Calculated properties

formula & symmetry & system & theory & result & measured \\
\hline
KZnP & P213 & - & hybrid DFT (HSE06) & calculated band gap 1.9 eV & - \\
ThOs$_{2}$Si$_{2}$ & I4/mmm, #139 & - & DFT-PBEsol & magnetic moment 0.0 μB/atom & - \\
cristobalite-like germanium(IV) selenide(100) slab & I-42d, #122 & - & r2SCAN+rVV10 & surface energy 0.5 J/m2 & - \\
Ba–O pair in Al$_{2}$Ga$_{33}$In$_{1}$N$_{36}$ & - & - & VASP (HSE06 on PBE+U geometries) & level above the valence edge 0.8968 eV; luminescence energy 1.89 eV; radiative electron capture coefficient 0.898 10⁻¹³ cm³/s & - \\
C dopant in Al$_{12}$Ga$_{24}$N$_{36}$ & - & - & VASP (PBE+U) & level above the valence edge 1.136 eV; DLTS peak temperature 541 K; luminescence energy 2.42 eV; radiative electron capture coefficient 0.398 10⁻¹³ cm³/s & - \\
Sr$_{2}$TiSiO$_{6}$ & Fm-3m, #225 & - & DFT (r2SCAN) & volume 11 Å³/atom & - \\
MgAu3 & I4/mmm & (114) surface & DFT (r2SCAN) & work function 4.7 eV & - \\
tetragonal molybdenum monoboride & - & - & DFT (r2SCAN) & density 8.61 g/cm³; energy above competing phases -106 meV/atom; cohesive energy 6.42 eV/atom; states at Fermi level 0.32 per eV per atom & density = 8.77 g/cm³ (α, tetragonal) \\
Hg2P2Se6 & C2/c & (001) surface & HSE06, with the vacuum from r2SCAN+rVV10 & ionisation energy by HSE06 6.16 eV; electron affinity by HSE06 4.24 eV & - \\
hole-doped CH$_{3}$/Si$_{3}$Ge$_{2}$Si$_{1}$/H (p$_{s}$ = 8×10¹² cm⁻², ε = +1.5%) & - & - & VASP (PBE, rigid bands) & Stark shift of the gap -175 meV & - \\
Pd2Ag7 & P-31m & - & r2SCAN+rVV10 & formation energy -0.1 eV/atom & - \\
RbZnP$_{3}$O$_{9}$ & R32, #155 & - & DFT (r2SCAN) & calculated least direct gap 5.82 eV & - \\
In2O3: In2O3 with 2 Ga, 1 O and 1 Si added, and 3 In removed, in charge state −1, structure f582bc & - & - & DFT (r2SCAN) & energy from the start -0.55 eV & - \\
ordered Sn$_{0.5}$Ge$_{0.5}$S$_{2}$ & C2/m, #12 & - & r2SCAN+rVV10 & formation energy -0.4 eV/atom & - \\
AgScTiS$_{4}$(110) slab & Imma, #74 & - & r2SCAN+rVV10 & surface energy 0.7 J/m2 & - \\
Y$_{2}$CuO$_{2}$Cl$_{3}$ & P3m1, #156 & - & r2SCAN+rVV10 & density 4.06 g/cm³; energy above competing phases 39 meV/atom; cohesive energy 5.56 eV/atom & - \\
OsPtSi & Pnma & (010) surface & DFT (r2SCAN) & work function 5.1 eV & - \\
NaLiMg2Cl6 & C2/m & gap: HSE06, wavelength: 589, thickness: 500 & r2SCAN with independent particles and HSE06's gap, at long wavelengths & long-wave refractive index by independent particles 1.66; long-wave birefringence by independent particles 0.014 & - \\
Si: silicon with 2 B added and 3 Si removed, in charge state −1, structure 00a8cc & - & - & DFT (r2SCAN) & energy from the start -0.31 eV & - \\
Mn2SCl2 & P-3m1 & - & r2SCAN+rVV10 & formation energy -1.4 eV/atom & - \\
alpha-platinic oxide & P6$_{3}$mc, #186 & - & r2SCAN+D4 & density 10.65 g/cm³; energy above competing phases 66 meV/atom & PtO2 (P-3m1): density = 10.2 g/cm³ \\
L21 Cu$_{2}$ZrAl & - & - & DFT (r2SCAN) & density 6.82 g/cm³; energy above competing phases 3 meV/atom; cohesive energy 4.66 eV/atom; states at Fermi level 0.30 per eV per atom & - \\
ThSn2 & Cmcm & (130) surface & DFT-PBE & work function 3.7 eV & - \\
MgGaF3 & R3m & - & DFT (r2SCAN) & formation energy -2.9 eV/atom & - \\